compound, space group, system, functional, remark, result
Fe₃Co₂Ni₇, "P4̄m2, no. 115", -, DFT-r2SCAN, -, net spin moment 1.42 μ_B/atom
magnesium phosphide, "P3̄m1, no. 164", -, DFT-PBEsol, -, "softest optical mode frequency at q = 0 (negative if unstable) 162.2 1/cm; relative permittivity εr (electronic contribution, averaged over directions) 9.302; zero-frequency electronic refractive index (directional average) 3.050"
spinel MgRh₂O₄, "Fd3̄m, no. 227", -, DFT-HSE06, -, computed band-gap energy 3.15 eV
HfTi2V2N5, Immm, -, DFT-PBEsol, -, density of electronic states g(E) within roughly 0.2 eV on either side of the Fermi level 0.629 states/eV per atom
In2GaAs3, Imm2, on the lattice of In2GaP3, DFT-HSE06, -, computed band-gap energy 1.32 eV
BeSiCTe, -, sheet, DFT-PBE, doubtful, electron affinity (EA) 4.65 eV
SnCd3Se3Te, Pmmm, -, DFT (LDA), -, density of electronic states g(E) within roughly 0.2 eV on either side of the Fermi level 0.208 states/eV per atom
SnPb₇, "Pmm2, no. 25", -, revTPSS, -, density of electronic states g(E) within roughly 0.2 eV on either side of the Fermi level 0.285 states/eV per atom
BaSeTe, "Cc, no. 9", -, MACE-MPA-0 (machine-learned potential), -, softest optical mode frequency at q = 0 (negative if unstable) 29.98 1/cm
Mn2GaSn2, Cmce, -, DFT-PBE, -, formation enthalpy -0.01 eV/atom
Ta5TiC3Si3, Cm, -, DFT-PBE, -, density of electronic states g(E) within roughly 0.4 eV on either side of the Fermi level 0.422 states/eV per atom
CdHgSe2, P3m1, -, DFT (LDA), without LO-TO splitting, highest phonon wavenumber at q = 0 (without LO–TO splitting) 189 1/cm
Na₄ZrCO₆, "C2, no. 5", +1.5% isotropic strain within the (010) plane, DFT-PBE, -, effective mass of electrons 0.59 mₑ
Y₃Sc₂GaN₆, "P3m1, no. 156", +0.8% isotropic strain within the (112̄0) plane, DFT-PBEsol, -, volume 12.6 Å³ per atom
TiRuAgAl, F-43m, -, DFT-PBE, -, calculated density 7.682 g/cm³; mean nearest-neighbour distance 2.711 Å; lattice parameter along the a axis 6.261 Å; average Ti-site bond length (8 nearest neighbors) 2.711 Å
ordered Ta₀.₄Nb₀.₆C, "R3̄m, no. 166", +1% isotropic strain within the (0001) plane, rev-vdW-DF2, -, density of electronic states g(E) within roughly 0.2 eV on either side of the Fermi level 0.383 states/eV per atom